DFT results

PBE0-D3(BJ)//ωB97X-D3(BJ) run on gas-phase dissociative ionization e⁻ + ZnPh2 → ZnPh⁺ + Ph + 2 e⁻ (remark: not checked against measurements) finished: thermodynamic threshold (T = 0 K) = 10.51 eV
ωB97M-V//ωB97X-D3(BJ) run on gas-phase dissociative ionization e⁻ + Sn(SMe)4 → Sn(SMe)3⁺ + SMe + 2 e⁻ (remark: not checked against measurements) finished: thermodynamic threshold (T = 0 K) = 9.37 eV
PBE0-D3(BJ)//ωB97X-D3(BJ) run on the gas-phase dissociative ionization e⁻ + BH3(NH3) → BH2(NH3)⁺ + H + 2 e⁻ (remark: not checked against measurements) finished: thermodynamic threshold (T = 0 K) = 9.92 eV
CCSD(T)//ωB97X-D3(BJ) run on gas-phase dissociative ionization e⁻ + Se(SiMe3)F → Se(SiMe3) + F⁺ + 2 e⁻ (remark: not checked against measurements) finished: thermodynamic threshold (T = 0 K) = 20.65 eV